{"formula": "BaPb2C2O6F2", "sg": "R-3m", "case": "-0.75% biaxial strain in the (10-10) plane", "xc": "rev-vdW-DF2", "(10-10) out-of-plane strain [%]": 0.598}
{"formula": "Ni4AgCuSn2", "sg": "R-3m", "case": "+0.75% biaxial strain in the (10-10) plane", "xc": "PBE", "(10-10) out-of-plane strain [%]": -0.914}
{"formula": "La2Au4AgPb", "sg": "R-3m", "case": "-2% biaxial strain in the (10-10) plane", "xc": "PBE", "(10-10) out-of-plane strain [%]": 3.650}
{"formula": "GaAlPSb", "sg": "R3m", "case": "-3% biaxial strain in the (10-10) plane", "xc": "PBEsol", "(10-10) out-of-plane strain [%]": 2.058}
{"formula": "iron palladium", "sg": "R-3m", "case": "-2% biaxial strain in the (10-10) plane", "xc": "PBE", "(10-10) out-of-plane strain [%]": 2.040}
{"formula": "Nb2CN", "sg": "R-3m", "case": "+0.5% biaxial strain in the (10-10) plane", "xc": "PBEsol", "(10-10) out-of-plane strain [%]": -0.319}
{"formula": "SrHfCu10", "sg": "P6/mmm", "case": "+0.75% biaxial strain in the (10-10) plane", "xc": "PBEsol", "remark": "doubtful", "(10-10) out-of-plane strain [%]": -0.783}
{"formula": "ordered W0.5Mo0.5B2", "sg": "R-3m", "case": "-1.5% biaxial strain in the (10-10) plane", "xc": "PBEsol", "(10-10) out-of-plane strain [%]": 0.820}
{"formula": "PdAu", "sg": "R-3m", "case": "+1.2% biaxial strain in the (10-10) plane", "xc": "PBEsol", "(10-10) out-of-plane strain [%]": -1.460}
{"formula": "RhPt", "sg": "R-3m", "case": "-4.5% biaxial strain in the (10-10) plane", "xc": "PBEsol", "(10-10) out-of-plane strain [%]": 5.497}
{"formula": "TaW3C2", "sg": "P6_3/mmc", "case": "-0.75% biaxial strain in the (10-10) plane", "xc": "PBEsol", "(10-10) out-of-plane strain [%]": 0.799}